DFT results

3C-silicon carbide (space group F-43m), interstitial Si (Si_{i}), M_tot = 1 μ_B at q = +3, M_tot = 2 μ_B at q = +2 by r²SCAN (remark: the spin is unsure; depends on the cell's size; such barriers missed their lab check, and real ones can be far lower) → nonradiative electron capture barrier in the Marcus approximation, charge state +3 before capture 0.23 eV
monoclinic gallium(III) oxide, O-site S (SO), O site type: 3 × Ga at mean 1.91 Å, spin polarization 0 μB at q = +2 and 1 μB at q = +1 by HISS (remark: a lower electronic state was found; one charge is never the lowest (negative U); one vibration describes it poorly; the host also self-traps holes; from an extrapolated curve; such barriers missed their lab check, and real ones can be far lower) → Marcus-theory energy barrier to hole capture, initial charge +1 0.02 eV
m-zirconium dioxide, Zr-site Sc (ScZr), M_tot = 1 μ_B at q = 0, M_tot = 0 μ_B at q = -1 by HISS (remark: the same atoms are lower as another defect; from an extrapolated curve; such barriers missed their lab check, and real ones can be far lower) → nonradiative electron capture barrier in the Marcus approximation, charge state 0 before capture 2.17 eV